First-principles data

crystal, system, functional, remark, bond length of the newly formed Cl–Al bond in the product state [angstrom]
(112̄0)-oriented α-AlF₃, "ligand transfer F* + SiCl2(CH3)2 → Cl* + SiFCl(CH3)2, which hands Cl to a top Al atom (originally bonded to 5 F), 1.39 nm² cell", r2SCAN+rVV10, -, 2.10
amorphous Al₂O₃ with 7.2 F/nm², "ligand transfer F* + CCl4 → Cl* + CFCl3, which hands Cl to a top Al atom (originally bonded to 2 O and 2 F), 1.11 nm² cell", r2SCAN+rVV10, "one patch of a glass that a learned potential made; the surface is metastable, as it has a lower form", 2.08